DFT (PBEsol) gives diffusion of interstitial Mg in InP (path: the lowest for long-range travel, charge +2) a migration barrier of 0.93 eV.

rev-vdW-DF2 gives the elementary step CH3O* + * → CH3* + O* on Ni(111) (remark: this method missed its lab check) an activation barrier from the adsorbed reactant of 1.29 eV.